Computed values

CuTaSi (Imma); DFT-r2SCAN; Cu–Cu nearest-neighbor distance: 2.39 Å; closest Cu–Si contact distance: 2.41 Å; closest Ta–Si contact distance: 2.80 Å
PdTbAs (Pnma); DFT-r2SCAN; closest Pd–As contact distance: 2.62 Å; closest Tb–As contact distance: 2.92 Å
Ni2Ti3Si3 (Cmcm); DFT-r2SCAN; closest Ni–Si contact distance: 2.21 Å; closest Ti–Si contact distance: 2.56 Å
NiZn13 (C2/m); DFT-r2SCAN; Zn–Zn nearest-neighbor distance: 2.50 Å; closest Ni–Zn contact distance: 2.54 Å
KBiC2O6 (C2/c); DFT-r2SCAN; closest C–O contact distance: 1.26 Å; closest Bi–O contact distance: 2.41 Å; closest K–O contact distance: 2.79 Å
Au5Pd2Li (I4/mmm); DFT-r2SCAN; Au–Au nearest-neighbor distance: 2.78 Å; closest Li–Au contact distance: 2.78 Å; closest Pd–Au contact distance: 2.78 Å
IrCoPrO6 (P312); r2SCAN+U; closest Co–O contact distance: 1.90 Å; closest Ir–O contact distance: 1.93 Å; closest Pr–O contact distance: 2.41 Å
WOsLiO6 (P4_2nm); DFT-r2SCAN; closest W–O contact distance: 1.88 Å; closest Os–O contact distance: 1.92 Å; closest Li–O contact distance: 2.10 Å